First-principles data

formula  symmetry  system  method  remark  result
wurtzite AlN  -  N_Al, charge +3, spin 1/2, about Cs symmetry, nucleus: Al with 4 N at 1.88 to 1.91 Å, 4.77 Å from the atom with the most spin, mean of 2 alike  r²SCAN on HSE06 geometries  the sign means little, as η is near 1  quadrupole coupling eQVzz/h of ²⁷Al 2.53 MHz
α-quartz SiO2  P3_221, #154  (Al_Si + B_Si) complex, charge -1, spin 1/2, about C1 symmetry, nucleus: Al with 4 O at 1.70 to 1.84 Å, part of the defect, 1.84 Å from the atom with the most spin  DD-PBE0 on HSE06 geometries  HSE06, which gave the structure, may spread the hole too far  quadrupole coupling eQVzz/h of ²⁷Al 9.70 MHz; net spin on the atom (in its Voronoi cell) -0.003 electrons
alpha-Al2O3  -  (N_O + v_Al) complex, charge -3, spin 1/2, about C1 symmetry, nucleus: Al with 5 O at 1.85 to 2.00 Å and 1 N at 1.89 Å, 1.89 Å from the atom with the most spin  PBEsol on HSE06 geometries  -  quadrupole coupling eQVzz/h of ²⁷Al -6.06 MHz; net spin on the atom (in its Voronoi cell) 0.000 electrons